DFT results

crystal; symmetry; system; functional; remark; calculated band gap [eV]
Sn2Ta2O7; Fd-3m; on the r2SCAN structure; G0W0@r2SCAN; -; 2.68
NaCl-type PrAs; -; -; HSE06+D3; 4f levels left out; 0.00